AgThPO in P4/nmm by r2SCAN, of the electrons alone -> refractive index 3.585, linear birefringence 0.622
Mg2TiO4 in P4122 by r2SCAN, of the electrons alone, at long wavelengths -> refractive index 1.946, linear birefringence 0.027; vs experimental value: Mg2TiO4 (cubic, Fd-3m): refractive index 1.959 (at 589 nm)
witherite (barium carbonate) by r2SCAN, of the electrons alone, at long wavelengths -> refractive index 1.641, linear birefringence 0.152; vs experimental value: refractive index 1.6 (witherite, powder, pigment, direction-averaged), size of the birefringence 0.148 (witherite, at 589 nm, gamma minus alpha)
BaGeN2 in Cmce by r2SCAN, of the electrons alone, at long wavelengths -> refractive index 2.308, linear birefringence 0.094
zirconyl sulfate (ZrO(SO4)) in P4/nmm by r2SCAN, of the electrons alone, at long wavelengths -> refractive index 1.857, linear birefringence 0.249
V2MgAg2BaO8 in P-3 by r2SCAN, of the electrons alone, at long wavelengths -> refractive index 2.052, linear birefringence 0.017
betaII-lithium orthovanadate by r2SCAN, of the electrons alone, at long wavelengths -> refractive index 1.750, linear birefringence 0.049
lithium scandium bromide (Li3ScBr6) in C2/m by r2SCAN, of the electrons alone, at long wavelengths -> refractive index 1.849, linear birefringence 0.079
potassium borohydride (KBH4) in R3m by r2SCAN, of the electrons alone, at long wavelengths -> refractive index 1.439, linear birefringence 0.006; vs experimental value: KBH4 (Fm-3m): refractive index 1.49 (at 589 nm)
Be4MgS5 in I-4 by r2SCAN, of the electrons alone -> refractive index 2.170, linear birefringence 0.004
Al10SiO17 in P63mc by HSE06, of the electrons alone, at long wavelengths -> refractive index 1.609, linear birefringence 0.057
CsCaCO3F in P-6m2 by r2SCAN, of the electrons alone, at long wavelengths -> refractive index 1.590, linear birefringence 0.106
praseodymium oxyselenide (Pr2O2Se) in Amm2 by r2SCAN, of the electrons alone, at long wavelengths -> refractive index 2.258, linear birefringence 0.161
NaAuF4 in I4/mcm by r2SCAN, of the electrons alone, at long wavelengths -> refractive index 1.575, linear birefringence 0.046
AuNaS2 in C2/m by r2SCAN, of the electrons alone -> refractive index 2.634
Ba5Nb4O15 in P-3m1 by r2SCAN, of the electrons alone, at long wavelengths -> refractive index 2.154, linear birefringence 0.131
BaTiO3 in C2221 by r2SCAN, of the electrons alone, at long wavelengths -> refractive index 2.205, linear birefringence 0.177; vs experimental value: BaTiO3 (P4mm): size of the birefringence 0.064 (single crystal, at 600 nm); BaTiO3 (perovskite): refractive index 2.4 (single crystal, n0)
Bi2SeS2 in P-3m1 by r2SCAN, of the electrons alone, at long wavelengths -> refractive index 3.366, linear birefringence 1.165
orthorhombic CaTiO3 in Pnma by r2SCAN, of the electrons alone, at long wavelengths -> refractive index 2.375, linear birefringence 0.014; vs experimental value: refractive index 2.33 (orthorhombic, at 589 nm), size of the birefringence 0.017 (perovskite, at 589 nm)
ZrHfBa2O6 in P4/mmm by r2SCAN, of the electrons alone, at long wavelengths -> refractive index 2.101, linear birefringence 0.000
BAsO3 in R3c by r2SCAN, of the electrons alone, at long wavelengths -> refractive index 1.729, linear birefringence 0.220
Cu3KS2 in C2/m by r2SCAN, of the electrons alone -> refractive index 2.643
potassium aluminate (KAlO2) in Fd-3m by r2SCAN, of the electrons alone, at long wavelengths -> refractive index 1.577, linear birefringence 0.000; vs experimental value: refractive index 1.603 (cubic, single crystal, at 589 nm)
sodium germanate (Na2GeO3) in Cmc21 by r2SCAN, of the electrons alone, at long wavelengths -> refractive index 1.608, linear birefringence 0.022; vs experimental value: refractive index 1.59 (orthorhombic, at 589 nm, single value)
ZrSn2S6 in P21/m by r2SCAN, of the electrons alone, at long wavelengths -> refractive index 2.577, linear birefringence 0.761
KLiCa2P2O8 in P-3 by r2SCAN, of the electrons alone, at long wavelengths -> refractive index 1.653, linear birefringence 0.049
LiReO4 in I41/a by r2SCAN, of the electrons alone -> refractive index 1.745, linear birefringence 0.059
cesium tetrafluoroborate (CsBF4) in F-43m by LDA, of the electrons alone, at long wavelengths -> refractive index 1.415, linear birefringence 0.000; vs experimental value: CsBF4 (orthorhombic, Pnma): refractive index 1.35 (at 589.6 nm)
TiPdCa2O6 in P21/c by r2SCAN, of the electrons alone, at long wavelengths -> refractive index 2.965, linear birefringence 0.258
RbKSiF6 in F-43m by r2SCAN, of the electrons alone, at long wavelengths -> refractive index 1.367, linear birefringence 0.000
BiNa6TeF in Cmcm by r2SCAN, of the electrons alone, at long wavelengths -> refractive index 2.442, linear birefringence 0.008
barium hydride iodide (BaHI) in P4/nmm by r2SCAN, of the electrons alone -> refractive index 2.037, linear birefringence 0.005